DFT (r2SCAN) predicts that Cu2Si (C2/m) has a ħω_p (intraband, unscreened) of 6.34 eV, a minimum unscreened plasma energy over polarizations of 5.53 eV, a lowest bulk plasmon energy of 18.19 eV, a quasi-static Q_LSPR (−ε1/ε2) at 633 nm of 0.25, a solar absorptance of an opaque sample of 33 % and a T_vis of a 10 nm film of 18 %.
DFT (r2SCAN) predicts that Ba2GaAl7 (P-4m2) has a number of electrons in occupied 3p states per Al atom of 2.3 and an occupied Al 3p band center relative to the Fermi level of -2.94 eV.
DFT (r2SCAN) predicts that Li3Y2PuS6 (C2/m) has a magnetic moment of 0.4 μ_B/atom.
DFT (r2SCAN) predicts that Cs3Mg2H7 (I4/mmm) has a hole effective mass in the ab plane of 0.89 m₀ and a hole effective mass along the c axis of 4.9 m₀.
DFT (r2SCAN) predicts that NdPt (Pnma) has an imaginary part of the interband dielectric function at 3 eV of 14 and an imaginary part of the interband dielectric function at 5 eV of 7.4.
GW (G0W0 from r2SCAN) predicts that YRhO3 (Pnma) has a calculated E_gap of 2.1 eV.
r2SCAN shifted to the HSE06 gap predicts that NaAlMo2O8 (C2/c) has a refractive index in the long-wavelength limit of 1.91, an optical permittivity ε_opt of 3.64, a refractive index at 589 nm of 1.95, a zero-frequency electronic birefringence Δn(0) of 0.038, an optical birefringence at 589 nm of 0.040 and a constringence of 30.
hybrid DFT (HSE06) gives KCoOsP2 (I-4m2) a calculated E_gap of 0.0 eV.